DFT results

AlZnMg14 (space group #123) / r2SCAN / width of the photon-energy range with hyperbolic dispersion: 0.00 eV / average interband contribution to Im(ε) in the 800–2500 nm range: 62
NiCaSi (space group #12) / r2SCAN / maximum ρλ over the transport axes: 46.7 ×10⁻¹⁶ Ω m²
Ti2CuSe4 (space group #227) / r2SCAN / logarithmic derivative of the magnetic moment with respect to volume: 1.21 / K: 82.5 GPa
Pt9V2Ti (space group #123) / r2SCAN / main component V_zz of the EFG tensor at Ti: -0.27 ×10²¹ V/m² / η of the EFG at Ti: 0.00 / size of the Ti NMR quadrupolar coupling C_Q: 1.61 MHz / highest ν_NQR(Ti): 0.346 MHz / main component V_zz of the EFG tensor at V: 0.31 ×10²¹ V/m² / η of the EFG at V: 0.00
BaAg2SnSe2S2 (space group C2) / r2SCAN+rVV10 / E(VB) − E(VB−1): 1.79 eV
Zr3CuAu2Al3 (space group P-62m) / r2SCAN (remark: metallic, and in good metals electrons carry most of the heat) / Pugh ratio (K/G): 1.99 / longitudinal sound velocity: 5.29 km s⁻¹ / shear sound velocity: 2.90 km s⁻¹ / Debye-averaged speed of sound: 3.24 km s⁻¹ / T_D: 368 K / amorphous limit of the lattice thermal conductivity: 0.90 W m-1 K-1
Mg3La2SiP6 (space group #62) / r2SCAN with spin–orbit coupling / valence-band spin-splitting energy: 0.00 meV / valence-band spin-splitting coefficient α: 0.00 eV Å / conduction-band spin splitting: 0.00 meV / coefficient α of the linear-in-k spin splitting in the conduction band: 0.00 eV Å
PdRhY2 (space group #225) / r2SCAN / Y–Pd nearest-neighbor distance: 2.99 angstrom / Y–Rh nearest-neighbor distance: 2.99 angstrom
Ti4CrTe8 (space group #12) / r2SCAN+rVV10 / Ti–Te nearest-neighbor distance: 2.72 angstrom / Cr–Te nearest-neighbor distance: 2.77 angstrom
Ce2O3 (space group Ia-3) / r2SCAN+U / Pugh ratio (K/G): 2.71 / longitudinal sound velocity: 5.43 km s⁻¹ / shear sound velocity: 2.70 km s⁻¹ / Debye-averaged speed of sound: 3.03 km s⁻¹ / T_D: 346 K / amorphous limit of the lattice thermal conductivity: 0.89 W m-1 K-1
Ba3Li4Si2N6 (space group #12) / r2SCAN with spin–orbit coupling / valence-band spin-splitting energy: 0.00 meV / valence-band spin-splitting coefficient α: 0.00 eV Å / conduction-band spin splitting: 0.00 meV / coefficient α of the linear-in-k spin splitting in the conduction band: 0.00 eV Å
PuInCs2Br6 (space group #14) / r2SCAN+U / net magnetic moment μ: 0.00 μ_B/atom
MnB2H8 (space group #142) / r2SCAN / mean atoms-in-molecules (AIM) charge on Mn: 1.40 e / mean atoms-in-molecules (AIM) charge on B: 1.77 e / mean atoms-in-molecules (AIM) charge on H: -0.62 e
ZnCuIr2 (space group #12) / r2SCAN / mean atoms-in-molecules (AIM) charge on Ir: -0.42 e / mean atoms-in-molecules (AIM) charge on Cu: 0.27 e / mean atoms-in-molecules (AIM) charge on Zn: 0.57 e
Pd3HfSc (space group #12) / r2SCAN / Hf–Pd nearest-neighbor distance: 2.67 angstrom / Sc–Pd nearest-neighbor distance: 2.70 angstrom
BeCaKBr5 (space group #15) / HSE06 / calculated band-gap energy: 5.89 eV
Al2RhCo (space group #123) / r2SCAN / free-carrier plasma energy without interband screening: 4.57 eV / minimum Drude plasma frequency over polarization directions: 4.13 eV / lowest bulk plasmon energy: 20.26 eV / solar absorptivity of the opaque material: 47 % / fraction of daylight transmitted by a 10-nm-thick film: 26 % / width of the photon-energy range with hyperbolic dispersion: 0.00 eV
BiPO4 (space group #141) / r2SCAN / P–O nearest-neighbor distance: 1.55 angstrom / Bi–O nearest-neighbor distance: 2.42 angstrom
CrRuIrAl (space group F-43m) / r2SCAN / Cr spin moment magnitude (with SOC): 2.30 Bohr magnetons
YFe3(BO3)4 (space group P3121) / r2SCAN+U / net magnetic moment μ: 0.00 μ_B/atom
Hg2LiK3F9 (space group #164) / r2SCAN / Hg spin moment magnitude (with SOC): 0.17 Bohr magnetons / net μ_spin (SOC): 0.97 μB per formula unit
CrRh5Al4 (space group P4/mmm) / r2SCAN / elastic constant C11: 338 GPa / elastic constant C12: 118 GPa / elastic constant C13: 158 GPa / elastic constant C33: 290 GPa / elastic constant C44: 128 GPa / elastic constant C66: 122 GPa
ZrInTe (space group #139) / r2SCAN / formation energy: -0.68 eV per atom
CuPt2Ni9 (space group #123) / r2SCAN / mean atoms-in-molecules (AIM) charge on Ni: 0.15 e / mean atoms-in-molecules (AIM) charge on Pt: -0.68 e / mean atoms-in-molecules (AIM) charge on Cu: 0.03 e
GaRuHf (space group #189) / r2SCAN / orbital-resolved DOS at E_F for Hf 5d (eV⁻¹ per Hf atom): 0.45 / orbital-resolved DOS at E_F for Ru 4d (eV⁻¹ per Ru atom): 0.22 / orbital-resolved DOS at E_F for Ga 4s (eV⁻¹ per Ga atom): 0.015 / orbital-resolved DOS at E_F for Ga 4p (eV⁻¹ per Ga atom): 0.091
Cr5O12 (space group #60) / r2SCAN+U / distance to the convex hull: 15 meV/atom / ρ: 3.71 g/cm^3
PuRb3Br7 (space group #8) / r2SCAN+rVV10 / density of states effective mass for electrons: 17 mₑ / effective density of states in the conduction band at 300 K: 1.7e+21 per cm³ / energy offset of the next same-spin conduction band: 0.31 eV / effective mass (holes): 20 mₑ / m_h* (DOS): 15 mₑ / effective density of states at the valence band edge at 300 K: 1.4e+21 per cm³
Bi4AuTe7 (space group P-3m1) / r2SCAN+rVV10 / Drude plasma frequency: 1.61 eV / root mean square (RMS) electron velocity on the Fermi surface: 2.39 ×10⁵ m/s / ρλ: 51.1 ×10⁻¹⁶ Ω m² / lowest Drude plasma frequency: 1.00 eV / highest plasma frequency ω_p in any direction: 1.84 eV / product of bulk resistivity and mean free path (ρ_0λ) along the optimal axis: 40.7 ×10⁻¹⁶ Ω m²
VMoSb4 (space group Cm) / r2SCAN / Drude plasma frequency: 1.71 eV / root mean square (RMS) electron velocity on the Fermi surface: 3.41 ×10⁵ m/s / ρλ: 64.2 ×10⁻¹⁶ Ω m² / lowest Drude plasma frequency: 1.14 eV / highest plasma frequency ω_p in any direction: 2.14 eV / product of bulk resistivity and mean free path (ρ_0λ) along the optimal axis: 44.5 ×10⁻¹⁶ Ω m²
BeHgTe2 (space group #33) / r2SCAN shifted to the HSE06 gap with spin–orbit coupling / calculated excess of the optical onset over the energy gap: 0.25 eV / direct optical absorption onset E_onset at 10 μm⁻¹: 2.57 eV / coefficient of direct absorption for 589 nm light: 3.2 per μm / ideal solar cell efficiency for a 0.5 μm thick absorber with direct absorption only: 24.1 %
Ir3Zr2Mg (space group #123) / r2SCAN / density of states at the Fermi energy: 0.52 per eV per atom
TlCu2MoCl8 (space group P-1) / HSE06 / calculated band-gap energy: 0.82 eV